Simulation summary

## Sc₆Bi₂SbS₃ (space group No. 12)
hybrid DFT (HSE06) results
electronic density of states near the Fermi level (within about 0.4 eV): 0.379 states/eV per atom
Γ-point frequency of the computational cell's topmost phonon branch: 299.6 cm⁻¹
E_mix (ref. Sc₂BiS and Sc₂SbS, both R3̄m): 1.306 meV per atom

## Pd₁₀ZnIn (space group No. 12)
hybrid DFT (HSE06) results
electronic density of states near the Fermi level (within about 0.4 eV): 0.733 states/eV per atom

## Pd2Ni4ZnCd5 (space group I4/mmm), at 3 GPa
LDA (VWN) results
electronic density of states near the Fermi level (within about 0.4 eV): 0.417 states/eV per atom

## BaTeSeS (space group No. 25)
DFT (r2SCAN) results
electronic density of states near the Fermi level (within about 0.4 eV): 0.167 states/eV per atom
Γ-point frequency of the computational cell's topmost phonon branch: 222.0 cm⁻¹